Computed values

| Formula | Case | Theory | Remark | Initial-state O 1s core-level shift (CLS) from the mean O binding energy in the defect-free film [eV] | Initial-state chemical shift of the O 1s XPS binding energy from the same atom's defect-free value [eV] |
|---|---|---|---|---|---|
| amorphous oxide with a metal composition of In:Ga:Zn = 5:1:6 | O atom (bonded to 2 In and 2 Zn; 3.21 Å from the defect) at interstitial H (charge -1; as H on metal; nearest metals Zn at 1.7 Å, Zn at 1.9 Å, In at 2.3 Å, Zn at 2.5 Å and Zn at 3.1 Å) | r²SCAN | not checked against measurements; a learned potential made the glass; usually not the lowest form at this charge; includes a lasting rearrangement of the glass; without the cell's charged background, about 0.2 eV higher per unit of positive charge; with the core hole its sign may differ | 0.10 | 0.07 |
| amorphous In-Ga oxide (In:Ga = 3:1) | O atom (bonded to 3 In and 1 Ga; 3.09 Å from the defect) at an O vacancy (charge 0; the missing O was bonded to 2 In and 1 Ga; nearest metals In at 1.6 Å, Ga at 1.6 Å, In at 2.3 Å, In at 3.2 Å and Ga at 3.5 Å) | r²SCAN | not checked against measurements; a learned potential made the glass; with the core hole its sign may differ | 0.37 | -0.09 |
| amorphous oxide with a metal composition of In:Ga:Zn = 2:3:1 | O atom (bonded to 1 In and 2 Ga; 3.17 Å from the defect) at an O vacancy (charge +2; the missing O was bonded to 1 In and 2 Ga; nearest metals Ga at 1.9 Å, Ga at 2.3 Å, In at 2.5 Å, In at 3.0 Å and Ga at 3.2 Å) | r²SCAN | not checked against measurements; a learned potential made the glass; without the cell's charged background, about 0.2 eV higher per unit of positive charge; with the core hole its sign may differ | 0.07 | 0.13 |
| amorphous oxide with a metal composition of In:Ga:Zn = 1:4:1 | O atom (bonded to 2 In, 1 Ga and 1 Zn; 2.52 Å from the defect) at an O vacancy holding one H (charge -1; as H on metal; the missing O was bonded to 1 In and 2 Ga; nearest metals In at 1.7 Å, Ga at 1.9 Å, Ga at 1.9 Å, Ga at 3.2 Å and Ga at 3.6 Å) | r²SCAN | not checked against measurements; a learned potential made the glass; metals trap two of the electrons, and in HSE06 such forms are almost never as stable as charge +1; without the cell's charged background, about 0.2 eV higher per unit of positive charge; with the core hole its sign may differ | -0.22 | -0.06 |
| amorphous In-Ga oxide (In:Ga = 1:5) | O atom (bonded to 3 Ga; 2.78 Å from the defect) at an O vacancy holding one H (charge -1; as H on metal; the missing O was bonded to 1 In and 2 Ga; nearest metals Ga at 1.7 Å, In at 1.9 Å, Ga at 2.1 Å, Ga at 3.1 Å and Ga at 3.6 Å) | r²SCAN | not checked against measurements; a learned potential made the glass; metals trap two of the electrons, and in HSE06 such forms are almost never as stable as charge +1; without the cell's charged background, about 0.2 eV higher per unit of positive charge; with the core hole its sign may differ | 0.16 | -0.14 |
| amorphous oxide with a metal composition of In:Ga:Zn = 1:1:2 | O atom (bonded to 2 In and 2 Zn; 3.63 Å from the defect) at an O vacancy holding one H (charge +1; as H on metal; the missing O was bonded to 1 Ga and 2 Zn; nearest metals Ga at 1.9 Å, Zn at 1.9 Å, Zn at 2.5 Å, Ga at 3.3 Å and Zn at 3.4 Å) | r²SCAN | not checked against measurements; a learned potential made the glass; without the cell's charged background, about 0.2 eV higher per unit of positive charge; with the core hole its sign may differ | 0.13 | 0.28 |
| Ga2O3 with an amorphous structure | O atom (bonded to 3 Ga; 2.92 Å from the defect) (the lower in shift of 2 such) at an O vacancy holding two H (charge +2; as one H on metal and a hydroxyl; the missing O was bonded to 3 Ga; nearest metals Ga at 1.8 Å, Ga at 1.9 Å, Ga at 2.3 Å, Ga at 3.0 Å and Ga at 3.7 Å) | r²SCAN | not checked against measurements; a learned potential made the glass; without the cell's charged background, about 0.2 eV higher per unit of positive charge; with the core hole its sign may differ | 0.45 | 0.03 |
| amorphous indium-zinc oxide (1:5 In:Zn) | O atom (bonded to 4 Zn; 2.79 Å from the defect) at interstitial H (charge -1; as H on metal; nearest metals Zn at 1.7 Å, Zn at 1.8 Å, Zn at 2.2 Å, Zn at 2.7 Å and Zn at 2.7 Å) | r²SCAN | not checked against measurements; a learned potential made the glass; usually not the lowest form at this charge; without the cell's charged background, about 0.2 eV higher per unit of positive charge; with the core hole its sign may differ | -0.07 | -0.19 |
| amorphous In2O3 | O atom (bonded to 3 In; 3.85 Å from the defect) at an O vacancy (charge 0; the missing O was bonded to 3 In; nearest metals In at 1.9 Å, In at 2.0 Å, In at 2.3 Å, In at 2.5 Å and In at 3.4 Å) | r²SCAN | not checked against measurements; a learned potential made the glass; it may ionize in a larger cell; includes a lasting rearrangement of the glass; with the core hole its sign may differ | 0.12 | 0.15 |
| amorphous gallium-zinc oxide (5:1 Ga:Zn) | O atom (bonded to 3 Ga; 2.73 Å from the defect) at an O vacancy with one H 2.0 Å away (charge -1; as H on metal; the missing O was bonded to 3 Ga; the metals nearest to the vacant site are Ga at 1.2 Å, Ga at 1.5 Å, Ga at 2.9 Å, Ga at 3.3 Å and Ga at 3.5 Å) | r²SCAN | not checked against measurements; a learned potential made the glass; metals trap two of the electrons; includes a lasting rearrangement of the glass; without the cell's charged background, about 0.2 eV higher per unit of positive charge; with the core hole its sign may differ | 0.13 | -0.42 |
| amorphous Ga-Zn oxide (Ga:Zn = 1:5) | O atom (bonded to 1 Ga and 3 Zn; 2.55 Å from the defect) (the higher in shift of 2 such) at an O vacancy with one H 2.4 Å away (charge -1; as H on metal; the missing O was bonded to 4 Zn; the metals nearest to the vacant site are Zn at 1.6 Å, Zn at 1.6 Å, Zn at 1.8 Å, Zn at 2.3 Å and Zn at 3.2 Å) | r²SCAN | not checked against measurements; a learned potential made the glass; the structure isn't a minimum in HSE06; it may ionize in a larger cell; metals trap two of the electrons, and in HSE06 such forms are almost never as stable as charge +1; without the cell's charged background, about 0.2 eV higher per unit of positive charge; with the core hole its sign may differ | 0.04 | -0.23 |
| amorphous indium-gallium oxide (1:2 In:Ga) | O atom (bonded to 1 In and 2 Ga; 2.85 Å from the defect) at an O vacancy holding one H (charge -1; as H on metal; the missing O was bonded to 1 In and 3 Ga; nearest metals Ga at 1.7 Å, Ga at 1.9 Å, Ga at 2.2 Å, In at 2.5 Å and Ga at 3.4 Å) | r²SCAN | not checked against measurements; a learned potential made the glass; it may ionize in a larger cell; metals trap two of the electrons, and in HSE06 such forms are almost never as stable as charge +1; without the cell's charged background, about 0.2 eV higher per unit of positive charge; with the core hole its sign may differ | -0.38 | -0.18 |
| amorphous oxide with a metal composition of In:Ga:Zn = 3:2:1 | O atom (bonded to 3 In; 2.92 Å from the defect) at an O vacancy holding one H (charge +1; as H on metal; the missing O was bonded to 4 In; nearest metals In at 2.0 Å, In at 2.2 Å, In at 2.2 Å, In at 2.3 Å and Ga at 3.3 Å) | r²SCAN | not checked against measurements; a learned potential made the glass; without the cell's charged background, about 0.2 eV higher per unit of positive charge; with the core hole its sign may differ | -0.19 | 0.21 |
| amorphous indium-zinc oxide (1:3 In:Zn) | O atom (bonded to 1 In and 2 Zn; to 1 In and 3 Zn without the defect; 3.00 Å from the defect) at an O vacancy holding two H (charge +2; as one H on metal and a hydroxyl; the missing O was bonded to 1 In and 3 Zn; nearest metals In at 1.9 Å, Zn at 2.2 Å, Zn at 2.2 Å, Zn at 2.3 Å and In at 3.3 Å) | r²SCAN | not checked against measurements; a learned potential made the glass; without the cell's charged background, about 0.2 eV higher per unit of positive charge; with the core hole its sign may differ | 0.10 | 0.17 |
| amorphous In-Ga-Zn oxide (In:Ga:Zn = 1:1:4) | O atom (bonded to 2 In and 2 Zn; 2.28 Å from the defect) at an O vacancy holding two H (charge 0; as two H on metals; the missing O was bonded to 1 In, 1 Ga and 2 Zn; nearest metals Ga at 1.8 Å, Zn at 2.1 Å, In at 2.4 Å, Zn at 2.6 Å and Ga at 3.3 Å) | r²SCAN | not checked against measurements; a learned potential made the glass; with the core hole its sign may differ | 0.35 | -0.17 |
| amorphous oxide with a metal composition of In:Ga:Zn = 1:3:6 | O atom (bonded to 2 In, 1 Ga and 1 Zn; 2.82 Å from the defect) at an O vacancy with one H 2.4 Å away (charge -1; as H on metal; the missing O was bonded to 2 In, 1 Ga and 1 Zn; the metals nearest to the vacant site are In at 1.7 Å, Ga at 1.9 Å, Zn at 2.3 Å, In at 2.6 Å and Zn at 3.4 Å) | r²SCAN | not checked against measurements; a learned potential made the glass; it may ionize in a larger cell; metals trap two of the electrons, and in HSE06 such forms are almost never as stable as charge +1; without the cell's charged background, about 0.2 eV higher per unit of positive charge; with the core hole its sign may differ | -0.47 | 0.05 |
| amorphous gallium-zinc oxide (1:1 Ga:Zn) | O atom (bonded to 2 Ga and 1 Zn; 2.95 Å from the defect) at an O vacancy holding one H (charge +1; as H on metal; the missing O was bonded to 1 Ga and 2 Zn; nearest metals Ga at 1.7 Å, Zn at 2.0 Å, Zn at 2.2 Å, Zn at 2.9 Å and Zn at 3.8 Å) | r²SCAN | not checked against measurements; a learned potential made the glass; without the cell's charged background, about 0.2 eV higher per unit of positive charge; with the core hole its sign may differ | 0.11 | 0.15 |
| amorphous gallium-zinc oxide (2:1 Ga:Zn) | O atom (neighbours Ga at 1.86 Å (which has 4 O), Zn at 2.01 Å (4 O), Zn at 2.06 Å (4 O), Zn at 2.15 Å (4 O); 2.42 Å from the defect) at an O vacancy (charge +2; the missing O was bonded to 2 Ga and 1 Zn; nearest metals Zn at 1.9 Å, Ga at 2.5 Å, Ga at 2.8 Å, Ga at 2.8 Å and Ga at 3.2 Å) | r²SCAN | not checked against measurements; a learned potential made the glass; without the cell's charged background, about 0.2 eV higher per unit of positive charge; with the core hole its sign may differ | 0.69 | 0.55 |
| amorphous indium-zinc oxide (2:1 In:Zn) | O atom (bonded to 3 In and 1 Zn; 3.15 Å from the defect) at an O vacancy (charge +2; the missing O was bonded to 4 In and 1 Zn; nearest metals In at 2.3 Å, In at 2.3 Å, Zn at 2.4 Å, In at 2.4 Å and In at 2.5 Å) | r²SCAN | not checked against measurements; a learned potential made the glass; without the cell's charged background, about 0.2 eV higher per unit of positive charge; with the core hole its sign may differ | 0.14 | 0.14 |
| amorphous oxide with a metal composition of In:Ga:Zn = 4:2:3 | O atom (bonded to 2 Ga and 1 Zn; 3.17 Å from the defect) at an O vacancy holding one H (charge -1; as H on metal; the missing O was bonded to 2 In and 2 Zn; nearest metals In at 1.7 Å, In at 2.1 Å, Zn at 2.3 Å, Zn at 2.3 Å and In at 3.2 Å) | r²SCAN | not checked against measurements; a learned potential made the glass; metals trap two of the electrons, and in HSE06 such forms are almost never as stable as charge +1; without the cell's charged background, about 0.2 eV higher per unit of positive charge; with the core hole its sign may differ | 0.07 | -0.12 |
| amorphous oxide with a metal composition of In:Ga:Zn = 3:1:1 | O atom (bonded to 4 Zn; 3.21 Å from the defect) at an O vacancy with one H 2.1 Å away (charge -1; as H on metal; the missing O was bonded to 1 In and 3 Zn; the metals nearest to the vacant site are Zn at 1.6 Å, Zn at 1.9 Å, In at 2.0 Å, Zn at 2.7 Å and Zn at 3.3 Å) | r²SCAN | not checked against measurements; a learned potential made the glass; it may ionize in a larger cell; metals trap two of the electrons, and in HSE06 such forms are almost never as stable as charge +1; without the cell's charged background, about 0.2 eV higher per unit of positive charge; with the core hole its sign may differ | 0.40 | 0.03 |
| amorphous oxide with a metal composition of In:Ga:Zn = 4:1:1 | O atom (bonded to 4 In; 3.40 Å from the defect) at interstitial H (charge +1; as a hydroxyl; nearest metals Ga at 2.7 Å, In at 2.7 Å, In at 2.8 Å, In at 2.9 Å and In at 3.0 Å) | r²SCAN | not checked against measurements; a learned potential made the glass; includes a lasting rearrangement of the glass; without the cell's charged background, about 0.2 eV higher per unit of positive charge; with the core hole its sign may differ | 0.32 | 0.45 |
| amorphous In-Ga-Zn oxide (In:Ga:Zn = 1:2:1) | O atom (bonded to 1 In, 1 Ga and 1 Zn; 3.97 Å from the defect) at an O vacancy holding one H (charge +1; as H on metal; the missing O was bonded to 2 In and 1 Ga; nearest metals Ga at 1.9 Å, In at 2.3 Å, In at 2.3 Å, Zn at 3.0 Å and In at 3.7 Å) | r²SCAN | not checked against measurements; a learned potential made the glass; without the cell's charged background, about 0.2 eV higher per unit of positive charge; with the core hole its sign may differ | -0.17 | -0.01 |
| amorphous oxide with a metal composition of In:Ga:Zn = 5:1:3 | O atom (bonded to 4 In; 2.82 Å from the defect) at an O vacancy (charge +2; the missing O was bonded to 1 In and 3 Zn; nearest metals Zn at 2.2 Å, In at 2.2 Å, Zn at 2.3 Å, Zn at 2.3 Å and In at 2.8 Å) | r²SCAN | not checked against measurements; a learned potential made the glass; without the cell's charged background, about 0.2 eV higher per unit of positive charge; with the core hole its sign may differ | 0.22 | 0.20 |
| amorphous oxide with a metal composition of In:Ga:Zn = 1:3:2 | O atom (bonded to 2 Ga and 1 Zn; 2.78 Å from the defect) at an O vacancy holding two H (charge +2; as one H on metal and a hydroxyl; the missing O was bonded to 1 Ga and 3 Zn; nearest metals Zn at 1.8 Å, Zn at 1.9 Å, Ga at 2.2 Å, Zn at 2.9 Å and Ga at 3.3 Å) | r²SCAN | not checked against measurements; a learned potential made the glass; without the cell's charged background, about 0.2 eV higher per unit of positive charge; with the core hole its sign may differ | 0.28 | 0.06 |
| amorphous indium-zinc oxide (1:1 In:Zn) | O atom (bonded to 3 In and 1 Zn; 2.98 Å from the defect) at interstitial H (charge -1; as H on metal; nearest metals Zn at 1.6 Å, In at 2.0 Å, In at 2.7 Å, Zn at 2.7 Å and Zn at 2.8 Å) | r²SCAN | not checked against measurements; a learned potential made the glass; usually not the lowest form at this charge; includes a lasting rearrangement of the glass; without the cell's charged background, about 0.2 eV higher per unit of positive charge; with the core hole its sign may differ | 0.17 | 0.24 |
| amorphous indium-gallium oxide (2:1 In:Ga) | O atom (bonded to 5 In; 2.97 Å from the defect) at interstitial H (charge +1; as a hydroxyl; nearest metals Ga at 2.6 Å, In at 2.7 Å, In at 2.8 Å, In at 2.8 Å and Ga at 3.1 Å) | r²SCAN | not checked against measurements; a learned potential made the glass; without the cell's charged background, about 0.2 eV higher per unit of positive charge; with the core hole its sign may differ | 0.23 | 0.09 |
| amorphous oxide with a metal composition of In:Ga:Zn = 2:1:3 | O atom (bonded to 1 In, 1 Ga and 1 Zn; to 2 In, 1 Ga and 1 Zn without the defect; 2.39 Å from the defect) at an O vacancy holding two H (charge 0; as two H on metals; the missing O was bonded to 4 In; nearest metals In at 2.2 Å, In at 2.3 Å, In at 2.4 Å, In at 2.8 Å and Zn at 3.0 Å) | r²SCAN | not checked against measurements; a learned potential made the glass; with the core hole its sign may differ | -0.10 | -0.06 |
| amorphous In-Ga-Zn oxide (In:Ga:Zn = 2:1:1) | O atom (bonded to 2 In, 1 Ga and 1 Zn; 2.97 Å from the defect) at an O vacancy with one H 3.4 Å away (charge -1; as H on metal; the missing O was bonded to 3 In and 1 Zn; the metals nearest to the vacant site are Ga at 1.6 Å, In at 1.7 Å, In at 2.4 Å, Zn at 3.0 Å and In at 3.6 Å) | r²SCAN | not checked against measurements; a learned potential made the glass; metals trap two of the electrons, and in HSE06 such forms are almost never as stable as charge +1; without the cell's charged background, about 0.2 eV higher per unit of positive charge; with the core hole its sign may differ | 0.28 | -0.11 |
| amorphous oxide with a metal composition of In:Ga:Zn = 10:1:1 | O atom (bonded to 3 In and 1 Zn; 2.83 Å from the defect) at an O vacancy holding one H (charge +1; as H on metal; the missing O was bonded to 3 In and 1 Ga; nearest metals Ga at 1.8 Å, In at 2.2 Å, In at 2.5 Å, In at 2.8 Å and In at 3.6 Å) | r²SCAN | not checked against measurements; a learned potential made the glass; the structure isn't a minimum in HSE06; without the cell's charged background, about 0.2 eV higher per unit of positive charge; with the core hole its sign may differ | 0.70 | 0.23 |
| amorphous In-Zn oxide (In:Zn = 1:2) | O atom (bonded to 2 In and 1 Zn; to 2 In and 2 Zn without the defect; 3.92 Å from the defect) at an O vacancy holding one H (charge +1; as H on metal; the missing O was bonded to 2 In and 1 Zn; nearest metals Zn at 1.8 Å, In at 2.0 Å, In at 2.3 Å, In at 3.2 Å and Zn at 3.5 Å) | r²SCAN | not checked against measurements; a learned potential made the glass; without the cell's charged background, about 0.2 eV higher per unit of positive charge; with the core hole its sign may differ | 0.10 | 0.00 |
| amorphous indium-gallium oxide (1:1 In:Ga) | O atom (bonded to 1 In and 2 Ga; 2.79 Å from the defect) at an O vacancy holding one H (charge -1; as H on metal; the missing O was bonded to 3 In and 1 Ga; nearest metals Ga at 1.5 Å, In at 2.4 Å, In at 2.4 Å, In at 2.5 Å and Ga at 3.6 Å) | r²SCAN | not checked against measurements; a learned potential made the glass; it may ionize in a larger cell; metals trap two of the electrons, and in HSE06 such forms are almost never as stable as charge +1; without the cell's charged background, about 0.2 eV higher per unit of positive charge; with the core hole its sign may differ | 0.38 | -0.28 |